First-principles data

Zr3VGa2C2 in P-3m1; DFT (PBEsol); theoretical band gap Eg 0.00 eV
CH6F6N3As in R-3m; rVV10 (remark: doubtful: two programs disagree under rVV10); theoretical band gap Eg 2.38 eV
Co4In3Ni3 in P3m1, on the lattice of Co4Pd3Ni3; HSE06 hybrid DFT; theoretical band gap Eg 0.00 eV
In5GaP6 in P3m1, +2% biaxial strain in the (0001) plane; HSE06@PBE; theoretical band gap Eg 0.98 eV
WAl5 in R32; WC; theoretical band gap Eg 0.00 eV
Te3P4 in R-3m; DFT-LDA; theoretical band gap Eg 0.00 eV
Cr3C2 in Pnma; r2SCAN meta-GGA; theoretical band gap Eg 0.00 eV [experiment: band gap 0 eV (metallic, no gap)]
BaMoF6 in R-3, +1.12% shear strain between [11-20] and [0001]; DFT (PBEsol); theoretical band gap Eg 0.00 eV
In2PbZnCl6 in R-3; TASK; theoretical band gap Eg 3.91 eV
CoAg4Cu3 in P3m1; SCAN+rVV10; theoretical band gap Eg 0.00 eV
ordered In0.5Al0.5P0.5Sb0.5 in P3m1; DFT (PBEsol) (remark: doubtful: the gap is so narrow that the bands may be crossed or inverted); theoretical band gap Eg 0.03 eV
RhNi3Al4 in P4/mmm; rSCAN; theoretical band gap Eg 0.00 eV